First-principles data

| crystal | case | method | remark | result |
|---|---|---|---|---|
| clean InN(000-1)-2×2 with In adatoms | reaction CH4(g) → CH3* + H* (dissociative adsorption; CH3 goes to the In adatom and H to the N rest atom) at an adatom and the nearest rest atom (bare In and bare N), 1.30 nm² cell | HSE06-D3(BJ)//r2SCAN+rVV10 | not checked against measurements | adsorption energy before reaction (negative if bound) -0.26 eV; reaction energy relative to the separated reactants -2.55 eV |
| (0001) surface of β-Si3N4 covered with NH2 (6.0 nm⁻²) and NH (6.0 nm⁻²) | reaction Ga-N-H* + TiCl4 → Ga-N-TiCl3* + HCl (next cycle's ligand exchange; following N-H* + GaMe3 → N-GaMe2* + CH4 and then N-GaMe2* + NH3 → N-GaMe(NH2)* + CH4 and then N-GaMe(NH2)* + NH3 → N-Ga(NH2)2* + CH4; the grafted Ga is bonded to one N and one NH2 of the surface), in-plane supercell area of 1.50 nm² | rev-vdW-DF2//r2SCAN+rVV10 | not checked against measurements | reactant adsorption energy (negative if bound) -1.84 eV; energy of reaction ΔEr (reactants and products both separated) -0.09 eV; final-state energy with the by-product desorbed, referenced to the isolated reactants (best site found) -0.61 eV; reaction energy from isolated reactants to adsorbed products (before desorption) -1.12 eV; energy of desorption of the volatile reaction product 1.03 eV |
| bare α-Al2O3(0001) | reaction SiH2Cl2 → SiH2Cl* + Cl* (dissociative adsorption), 1.37 nm² cell | rev-vdW-DF2//r2SCAN+rVV10 | not checked against measurements | reactant adsorption energy (negative if bound) -0.87 eV; reaction energy relative to the separated reactants -1.79 eV; reaction energy referenced to the separated reactants, for the most favourable site found -2.25 eV |
| otherwise H-covered Si(001)-2×1 | reaction PCl3(g) → PCl2* + Cl* (dissociative adsorption) at neighbouring atoms of two dimers in one row (bare Si and bare Si), 2.36 nm² cell | RPBE//r2SCAN+rVV10 | not checked against measurements | adsorption energy before reaction (negative if bound) -0.14 eV; reaction energy relative to the separated reactants -2.36 eV |
| H-terminated Ge(110) (one H per surface Ge atom) | etch step (*Ge)(*GeH)GeBr2 + HBr(g) → (*Ge)GeBr3 + *GeH2 (HBr breaking the Ge-Ge chain bond; once the site has reacted with 1 HBr), simulation cell of 1.36 nm² | r2SCAN+rVV10 | not checked against measurements | reactant adsorption energy (negative if bound) -0.24 eV |
| low-cristobalite SiO2(101) carrying 4.9 single (Q³) SiOH groups per 100 Å² | reaction O-H* + SiH3(NsBu2) → O-SiH2(NsBu2)* + H2 (first ligand exchange; NsBu2 = di-sec-butylamido), in-plane supercell area of 1.63 nm² | r2SCAN+rVV10 | not checked against measurements | reactant adsorption energy (negative if bound) -0.78 eV; energy of reaction ΔEr (reactants and products both separated) -1.53 eV; final-state energy with the by-product desorbed, referenced to the isolated reactants (best site found) -1.64 eV; reaction energy from isolated reactants to adsorbed products (before desorption) -1.61 eV; energy of desorption of the volatile reaction product 0.07 eV |
| LaF3(0001) slab | ligand transfer F* + SiHCl(CH3)2 → H* + SiFCl(CH3)2, which hands H to a top La atom (originally bonded to 9 F), surface area of 1.33 nm² per cell | HSE06-D3(BJ)//r2SCAN+rVV10 | not checked against measurements | adsorption energy before reaction (negative if bound) -0.67 eV; reaction energy at infinite separation of both reactants and products 0.97 eV; reaction energy from the separated reactants to the adsorbed products, before desorption 0.21 eV; energy to desorb the gaseous product 0.76 eV |
| bare (-111) surface of monoclinic HfO2 | reaction Zr(NMe2)4 → Zr(NMe2)3* + NMe2* (dissociative adsorption), A = 1.31 nm² per surface cell | ωB97M-V//r2SCAN+rVV10 | not checked against measurements | adsorption energy before reaction (negative if bound) -4.21 eV; energy of the product at the best site found, relative to the separated reactants -4.47 eV |
| clean AlSb(110) | reaction GaCl3(g) → GaCl2* + Cl* (dissociative adsorption; GaCl2 goes to the Sb atom and Cl to the Al atom) at two bonded surface atoms (bare Al and bare Sb), 1.61 nm² cell | HSE06-D3(BJ)//r2SCAN+rVV10 | not checked against measurements | adsorption energy before reaction (negative if bound) -2.75 eV |
| hydroxylated ZrO2(-111) of the monoclinic phase, with 4.5 bridging OH groups per nm² | reaction O-Zr(NEt2)3* + H2O → O-Zr(NEt2)2(OH)* + HNEt2 (co-reactant's ligand exchange; following O-H* + Zr(NEt2)4 → O-Zr(NEt2)3* + HNEt2; the grafted Zr is bonded to two O of the surface), in-plane supercell area of 1.33 nm² | HSE06-D3(BJ)//r2SCAN+rVV10 | not checked against measurements | reactant adsorption energy (negative if bound) -1.20 eV; final-state energy with the by-product desorbed, referenced to the isolated reactants (best site found) -0.96 eV |
| otherwise clean GaAs(001)–c(4 × 4)-α | reaction AsH3(g) + Cl* → AsH2* + HCl(g) (exchange with a surface group; the molecule's H atom bonds to the surface group's Cl atom, and the rest of the molecule stays on the surface) at a surface Ga atom, neighbouring As with an attached H, centre dimer of its block, surface cell of 1.28 nm² | r2SCAN+rVV10 | not checked against measurements | adsorption energy before reaction (negative if bound) -0.68 eV; E_rxn (separated products vs. separated reactants) 0.46 eV; reaction energy from separated reactants to adsorbed products, before desorption 0.65 eV |
| InF3(01-12) slab | ligand transfer F* + AlCl2(CH3) → Cl* + AlFCl(CH3), which hands Cl to a top In atom (originally bonded to 6 F), surface area of 1.17 nm² per cell | ωB97M-V//r2SCAN+rVV10 | not checked against measurements | adsorption energy before reaction (negative if bound) -2.34 eV |
| otherwise H-covered diamond(001)-2×1 | reaction PH3(g) → PH2* + H* (dissociative adsorption) at the two atoms of one dimer (bare C and bare C), 1.01 nm² cell | r2SCAN+rVV10 | not checked against measurements | adsorption energy before reaction (negative if bound) -0.23 eV; reaction energy relative to the separated reactants -3.21 eV |
| GaSb(110) clean surface | reaction Zn(CH3)2(g) → ZnCH3* + CH3* (dissociative adsorption; ZnCH3 goes to the Sb atom and CH3 to the Ga atom) at two bonded surface atoms (bare Ga and bare Sb), A = 1.58 nm² per surface cell | rev-vdW-DF2//r2SCAN+rVV10 | not checked against measurements | adsorption energy before reaction (negative if bound) -0.49 eV; reaction energy relative to the separated reactants -0.93 eV |
| otherwise H-passivated 4H-SiC(0001) | reaction H(g) + NH2* → NH* + H2(g) (abstraction by a radical) at a surface Si atom, H adsorbed on a neighbouring Si atom, 0.98 nm² slab cell | ωB97M-V//r2SCAN+rVV10 | not checked against measurements | adsorption energy before reaction (negative if bound) 0.04 eV; reaction energy from separated reactants to adsorbed products, before desorption 0.41 eV; desorption energy of the volatile product 0.05 eV |
| clean (110) facet of In0.5Ga0.5As | etch step *AsH + HF(g) → F (on 1 Ga) + *AsH-H (HF splitting its H-F bond; once the site has reacted with 1 HF), simulation cell of 1.46 nm² | r2SCAN+rVV10 | not checked against measurements; the alloy is an ordered stand-in | reactant adsorption energy (negative if bound) -1.11 eV; reaction energy from separated reactants to product -0.07 eV |
| H-terminated Si0.5Ge0.5(100)-(2×1) with one H per dimer atom | etch step (*Ge)(*Si)(*SiH)Ge(OH) + H2O(g) → (*Ge)(*Si)Ge(OH)2 + *SiH2 (H2O breaking the Ge-Si dimer bond), Ge centre, starting bond lengths Ge–O 1.81 Å, Ge–Si 2.40 Å, Ge–Si 2.48 Å, Ge–Ge 2.45 Å, 2.48 Å bond cleaved, surface area per cell 1.22 nm² | RPBE//r2SCAN+rVV10 | not checked against measurements; one random arrangement of the alloy | reactant adsorption energy (negative if bound) -0.03 eV; reaction energy from separated reactants to product 0.23 eV |
| LiF(100) slab | ligand transfer F* + Ga(CH3)3 → CH3* + GaF(CH3)2, which hands CH3 to a top Li atom (originally bonded to 5 F), surface area of 1.18 nm² per cell | r2SCAN+rVV10 | not checked against measurements | adsorption energy before reaction (negative if bound) -0.79 eV |